Computed values

compound, system, theory, remark, "magnitude of the imaginary mode of S in a rigid host, lowest of three modes [1/cm]", vibrational wavenumber of S in the frozen host (intermediate of three modes) [1/cm], highest of the three S vibrational frequencies with host atoms fixed [1/cm]
added sulfur atom in amorphous Ti₃₇Al₂₇C₃₆, "in one cell, at the highest saddle of the easiest endless path, with nearby atoms Al 2.24, Al 2.25, Al 2.35, Ti 3.14, Ti 3.14, Ti 3.28 Å away", r²SCAN, a learned potential made the glass, 69, 290, 352